Computed values

Mo-terminated A15 Mo3Al(001) / 7 atomic planes of Ta-terminated rock-salt TaN(111) / Mo-terminated A15 Mo3Al(001) junction, stacking sequence from the bottom, 5:15:5 surface-cell match, coherency strain at most 2.1%, relative azimuthal rotation of close-packed rows between neighbours 13° then 13° / r²SCAN (remark: an idealized interface; a lower structure may exist) / net Bader charge on the lower Mo$_3$Al per unit interface area -2.1 e/nm² / electrons lost per unit area by the TaN (Bader analysis, negative if gained) 4.2 e/nm² / Bader-partitioned net charge per unit area of the upper Mo$_3$Al -2.1 e/nm²